r2SCAN+rVV10 run on MgYbBaAs2 [Cmc21] finished: interband imaginary permittivity ε″ at 3 eV = 8.0, interband imaginary permittivity ε″ at 5 eV = 9.8
r2SCAN run on Al4Pd2YCa [Amm2] finished: interband imaginary permittivity ε″ at 0.5 eV = 64, interband imaginary permittivity ε″ at 0.75 eV = 44, interband imaginary permittivity ε″ at 1 eV = 26, interband imaginary permittivity ε″ at 1.25 eV = 16, interband imaginary permittivity ε″ at 1.5 eV = 20, interband imaginary permittivity ε″ at 2 eV = 17
r2SCAN run on Cu3Pd3B [Fd-3m] finished: interband imaginary permittivity ε″ at 3 eV = 11, interband imaginary permittivity ε″ at 5 eV = 5.6
r2SCAN run on RhCuZnIn [F-43m] finished: interband imaginary permittivity ε″ at 3 eV = 7.7, interband imaginary permittivity ε″ at 5 eV = 7.3
r2SCAN run on GaIn4Rh5 [P4/mmm] finished: interband imaginary permittivity ε″ at 0.5 eV = 53, interband imaginary permittivity ε″ at 0.75 eV = 28, interband imaginary permittivity ε″ at 1 eV = 22, interband imaginary permittivity ε″ at 1.25 eV = 19, interband imaginary permittivity ε″ at 1.5 eV = 17, interband imaginary permittivity ε″ at 2 eV = 14
r2SCAN run on Zn4Ag3Cu [P4/mmm] finished: interband imaginary permittivity ε″ at 3 eV = 10, interband imaginary permittivity ε″ at 5 eV = 3.6
r2SCAN run on Ga2Zn2MgY [P-3m1] finished: interband imaginary permittivity ε″ at 3 eV = 20, interband imaginary permittivity ε″ at 5 eV = 8.0
r2SCAN run on Sr3Ga2Ge2 [C2/m] finished: interband imaginary permittivity ε″ at 0.5 eV = 9.9, interband imaginary permittivity ε″ at 0.75 eV = 12, interband imaginary permittivity ε″ at 1 eV = 13, interband imaginary permittivity ε″ at 1.25 eV = 13, interband imaginary permittivity ε″ at 1.5 eV = 15, interband imaginary permittivity ε″ at 2 eV = 11
r2SCAN run on NiRuCuSi [F-43m] finished: interband imaginary permittivity ε″ at 0.5 eV = 25, interband imaginary permittivity ε″ at 0.75 eV = 38, interband imaginary permittivity ε″ at 1 eV = 33, interband imaginary permittivity ε″ at 1.25 eV = 24, interband imaginary permittivity ε″ at 1.5 eV = 31, interband imaginary permittivity ε″ at 2 eV = 16
r2SCAN run on MoW5V6 [Immm] finished: interband imaginary permittivity ε″ at 0.5 eV = 35, interband imaginary permittivity ε″ at 0.75 eV = 27, interband imaginary permittivity ε″ at 1 eV = 27, interband imaginary permittivity ε″ at 1.25 eV = 24, interband imaginary permittivity ε″ at 1.5 eV = 25, interband imaginary permittivity ε″ at 2 eV = 25
r2SCAN run on In3Hg2AuLi3 [P-62m] finished: interband imaginary permittivity ε″ at 3 eV = 13, interband imaginary permittivity ε″ at 5 eV = 3.0
r2SCAN run on Pt3Co [Pmm2] finished: interband imaginary permittivity ε″ at 3 eV = 14, interband imaginary permittivity ε″ at 5 eV = 6.1
r2SCAN run on AlGa2RuSc3Ge2 [Amm2] finished: interband imaginary permittivity ε″ at 0.5 eV = 17, interband imaginary permittivity ε″ at 0.75 eV = 21, interband imaginary permittivity ε″ at 1 eV = 23, interband imaginary permittivity ε″ at 1.25 eV = 19, interband imaginary permittivity ε″ at 1.5 eV = 18, interband imaginary permittivity ε″ at 2 eV = 20
r2SCAN run on Cu2SbSe4 [P-42m] finished: interband imaginary permittivity ε″ at 0.5 eV = 20, interband imaginary permittivity ε″ at 0.75 eV = 8.7, interband imaginary permittivity ε″ at 1 eV = 7.6, interband imaginary permittivity ε″ at 1.25 eV = 5.3, interband imaginary permittivity ε″ at 1.5 eV = 4.9, interband imaginary permittivity ε″ at 2 eV = 5.5
r2SCAN run on AlPdLu [P-62m] finished: interband imaginary permittivity ε″ at 0.5 eV = 55, interband imaginary permittivity ε″ at 0.75 eV = 46, interband imaginary permittivity ε″ at 1 eV = 31, interband imaginary permittivity ε″ at 1.25 eV = 24, interband imaginary permittivity ε″ at 1.5 eV = 15, interband imaginary permittivity ε″ at 2 eV = 13
r2SCAN run on Ba5Ga2Al3Ge [P-6m2] finished: interband imaginary permittivity ε″ at 0.5 eV = 22, interband imaginary permittivity ε″ at 0.75 eV = 15, interband imaginary permittivity ε″ at 1 eV = 23, interband imaginary permittivity ε″ at 1.25 eV = 27, interband imaginary permittivity ε″ at 1.5 eV = 21, interband imaginary permittivity ε″ at 2 eV = 20
r2SCAN run on Al2Ti6N [I4/mmm] finished: interband imaginary permittivity ε″ at 0.5 eV = 80, interband imaginary permittivity ε″ at 0.75 eV = 51, interband imaginary permittivity ε″ at 1 eV = 30, interband imaginary permittivity ε″ at 1.25 eV = 26, interband imaginary permittivity ε″ at 1.5 eV = 21, interband imaginary permittivity ε″ at 2 eV = 16
r2SCAN run on RhCaGe [P21/c] finished: interband imaginary permittivity ε″ at 3 eV = 11, interband imaginary permittivity ε″ at 5 eV = 5.1
r2SCAN run on Ga6Pd7Mg4 [Im-3m] finished: interband imaginary permittivity ε″ at 0.5 eV = 107, interband imaginary permittivity ε″ at 0.75 eV = 55, interband imaginary permittivity ε″ at 1 eV = 41, interband imaginary permittivity ε″ at 1.25 eV = 24, interband imaginary permittivity ε″ at 1.5 eV = 26, interband imaginary permittivity ε″ at 2 eV = 15
r2SCAN run on GaIn2F6 [C2/m] finished: interband imaginary permittivity ε″ at 0.5 eV = 0.00, interband imaginary permittivity ε″ at 0.75 eV = 0.00, interband imaginary permittivity ε″ at 1 eV = 0.00, interband imaginary permittivity ε″ at 1.25 eV = 0.00, interband imaginary permittivity ε″ at 1.5 eV = 0.00, interband imaginary permittivity ε″ at 2 eV = 0.00
r2SCAN run on ScHfIn6 [P4/mmm] finished: interband imaginary permittivity ε″ at 0.5 eV = 118, interband imaginary permittivity ε″ at 0.75 eV = 42, interband imaginary permittivity ε″ at 1 eV = 23, interband imaginary permittivity ε″ at 1.25 eV = 24, interband imaginary permittivity ε″ at 1.5 eV = 27, interband imaginary permittivity ε″ at 2 eV = 28
r2SCAN run on VNb3C2As2 [P3m1] finished: interband imaginary permittivity ε″ at 3 eV = 15, interband imaginary permittivity ε″ at 5 eV = 11
r2SCAN run on In4Pt2YCa [Amm2] finished: interband imaginary permittivity ε″ at 3 eV = 12, interband imaginary permittivity ε″ at 5 eV = 6.7
r2SCAN run on Zn2Cu6Pd [Immm] finished: interband imaginary permittivity ε″ at 3 eV = 7.0, interband imaginary permittivity ε″ at 5 eV = 6.5
r2SCAN run on Au3Pd2Mg3 [Pmmm] finished: interband imaginary permittivity ε″ at 0.5 eV = 76, interband imaginary permittivity ε″ at 0.75 eV = 41, interband imaginary permittivity ε″ at 1 eV = 25, interband imaginary permittivity ε″ at 1.25 eV = 16, interband imaginary permittivity ε″ at 1.5 eV = 12, interband imaginary permittivity ε″ at 2 eV = 12
r2SCAN run on Hf3Zr3GeSb2 [P-62m] finished: interband imaginary permittivity ε″ at 3 eV = 8.2, interband imaginary permittivity ε″ at 5 eV = 7.2
r2SCAN run on AgPt3Sc4 [R-3m] finished: interband imaginary permittivity ε″ at 3 eV = 4.3, interband imaginary permittivity ε″ at 5 eV = 13
r2SCAN run on Hf5NbC5 [C2/m] finished: interband imaginary permittivity ε″ at 3 eV = 12, interband imaginary permittivity ε″ at 5 eV = 9.4
r2SCAN run on ZnFeLa2N [P4/mmm] finished: interband imaginary permittivity ε″ at 3 eV = 8.3, interband imaginary permittivity ε″ at 5 eV = 4.9
r2SCAN run on double perovskite OsCaBa2O6 finished: interband imaginary permittivity ε″ at 0.5 eV = 1.4, interband imaginary permittivity ε″ at 0.75 eV = 0.23, interband imaginary permittivity ε″ at 1 eV = 0.02, interband imaginary permittivity ε″ at 1.25 eV = 0.00, interband imaginary permittivity ε″ at 1.5 eV = 0.00, interband imaginary permittivity ε″ at 2 eV = 0.09
r2SCAN+rVV10 run on La4SnPSe2 [P2/m] finished: interband imaginary permittivity ε″ at 0.5 eV = 4.1, interband imaginary permittivity ε″ at 0.75 eV = 3.7, interband imaginary permittivity ε″ at 1 eV = 6.1, interband imaginary permittivity ε″ at 1.25 eV = 8.3, interband imaginary permittivity ε″ at 1.5 eV = 8.2, interband imaginary permittivity ε″ at 2 eV = 6.6
r2SCAN run on Sn2Pd4Sr [P42/mnm] finished: interband imaginary permittivity ε″ at 3 eV = 8.2, interband imaginary permittivity ε″ at 5 eV = 4.7